| Crystal | Symmetry | Functional | Calculated band gap E_g [eV] |
|---|---|---|---|
| PtPd2Al | Fmmm, orthorhombic | HISS | 0.0 |
| ordered AlAs0.8Sb0.2 | I-4, tetragonal | DFT (r2SCAN) | 1.7 |